First-principles data

Task: estimate the DFT-PBEsol result for the calcium rhodium indium silicide CaRh2InSi [I4mm, no. 107] (at 5 gigapascals).
Answer: N(E) within ~0.2 eV of E_F 0.411 states/eV per atom

Task: estimate the DFT-PBEsol result for the indium gallium yttrium nitride InGaY2N4 [R3m, no. 160].
Answer: elastic stiffness c13 82.18 GPa, elastic stiffness c33 240.8 GPa, elastic stiffness c44 19.04 GPa, Hill-averaged Poisson ratio 0.375, polycrystalline longitudinal sound velocity 5.580 km/s and aggregate shear-wave velocity V_S 2.498 km/s

Q: What does DFT-r2SCAN give for intermetallic TiPtAl [P63/mmc, no. 194] ([11-20] axis strained uniaxially by +2.4%) (remark: without LO-TO splitting)?
A: The maximum zone-center phonon frequency (no LO-TO splitting) is 342 cm^-1.

Q: What does DFT-r2SCAN give for Al2NP [Pmc21, no. 26] ([010] axis strained uniaxially by -4.5%)?
A: The calculated minimum vertical band gap is 1.422 eV.

Task: estimate the r2SCAN+SOC result for intermetallic CaLa2Ir [R3m, no. 160] (at 6 gigapascals).
Answer: cell volume per atom 31 Å³ per atom

Q: What does SCAN+rVV10 give for carbon (C) [R-3m, no. 166] ([0001] axis strained uniaxially by +3.6%)?
A: The E_strain is 1.063 meV/atom and the stress along the uniaxial loading direction (positive for tension) is 1.192 GPa.

Q: What does DFT-r2SCAN give for the rubidium sodium magnesium oxide RbNaMgO2 [C2/c, no. 15] (at 10 gigapascals)?
A: The softest optical mode frequency at q = 0 (negative if unstable) is 74.37 cm^-1, the ⟨ε_∞⟩ is 2.864 and the orientationally averaged refractive index in the long-wavelength limit is 1.692.

Task: estimate the r2SCAN+rVV10 result for intermetallic Sr2RuGa [R3m, no. 160] ((0001) in-plane biaxial strain of -1.5%).
Answer: cell volume per atom 32 Å³ per atom